formula; symmetry; functional; result
LiH7S4O16; P-1; r2SCAN+rVV10; cell volume per atom 10.5 Å³/atom
tetragonal V2Mn4AlSi; P4/mmm, no. 123; r2SCAN; "largest atom-resolved magnetic moment 3.30 μB; saturation magnetic polarisation J_s 0.97 T; absolute DOS spin polarization at E_F 57 %"
tetragonal LaNiSi; I41md, no. 109; PBE; "mass per unit volume 6.09 g/cc; formation energy ΔE_cp relative to the most competing phases -28 meV atom⁻¹; energy of cohesion 5.24 eV per atom; total DOS at the Fermi energy 0.80 per eV per atom"
orthorhombic MgB4C2N2; P21212, no. 18; r2SCAN; cell volume per atom 9.7 Å³/atom